Computed values

| crystal | symmetry | system | method | remark | result |
|---|---|---|---|---|---|
| C | Fd-3m | substitutional Nb, charge 0, spin 1/2, about D2d symmetry, nucleus: C with 3 C at 1.49 to 1.50 Å and 1 Nb at 1.89 Å, 1.89 Å from the atom with the most spin, mean of 4 alike | DD-PBE0 on HSE06 geometries | - | A$_{iso}$(¹³C) -11.8 MHz; ¹³C anisotropic hyperfine parameter b (A∥ = a + 2b) -0.67 MHz; Voronoi spin population of the atom 0.023 electrons |
| rhombohedral perovskite LaAlO$_{3}$ | - | Sb atom occupying an Al lattice site, in its lowest form at each charge | DD-r2SCAN | rough, as the host's stress is far from linear; not checked against measurements | ∂(ε(+2/0) − E$_{VBM}$)/∂P 37 meV/GPa; pressure derivative of the (+2/0) level depth below the conduction-band minimum -45 meV/GPa |
| amorphous InGaZnO$_{4}$ surface with 6.9 OH groups per nm² | - | band of the twist of CH2 bonded to C and N (mixed with the wag of CH2 bonded to C and N; the higher in wavenumber of 2 such; one mode per cell) at the reacting site before the step O-SiH2(NEt2)* + H2O → O-SiH2(OH)* + HNEt2 (earlier: SiH2(NEt2)2 binds at O-H and loses NEt2 as HNEt2), 1.2 nm² cell | DFT (PBEsol) | not checked against measurements; one small patch, and a learned potential made the glass; rough, from few k-points | per-cell infrared absorption intensity summed over x and y in the surface plane 0.4 km/mol |
| amorphous In-Ga-Zn oxide (In:Ga:Zn = 10:1:1) | - | Ga atom (bonded to 4 O; to 5 O without the defect; 3.91 Å from the defect) at an O vacancy (charge +2; the missing O was bonded to 3 In and 1 Ga; nearest metals Ga at 2.2 Å, In at 2.3 Å, In at 2.8 Å and Ga at 3.9 Å) | LAK on r2SCAN geometries | such values missed their lab check; a learned potential made the glass; includes a lasting rearrangement of the glass | ⁷¹Ga QCC (C_Q) -20.7 MHz |